First-principles data

Formula, System, Theory, Remark, Harmonic band position averaged over modes with intensities as weights [cm^-1]
hydroxylated (101) face of α-cristobalite SiO2 with 4.9 OH nm⁻² present as single silanols, "band of the O-H stretch of weakly hydrogen-bonded OH bonded to Si (the higher in wavenumber of 2 such; 2 modes per cell) at the reacting site before the step O-H* + InMe3 → O-InMe2* + CH4, simulation cell of 1.6 nm²", rev-vdW-DF2, such values missed their lab check in r2SCAN+rVV10, 3622